Task: estimate the r2SCAN+rVV10 result for the etch step (*Ge)(*GeH)2GeBr + H2O(g) → (*Ge)(*GeH)GeBr(OH) + *GeH2 (H2O breaking the Ge-Ge chain bond) on H-covered Ge(110) with one adatom bound to each topmost Ge (lateral cell size: 1.36 nm²).
Answer: new Ge-O bond length in the product 1.80 Å and new Ge-H bond length in the product 1.53 Å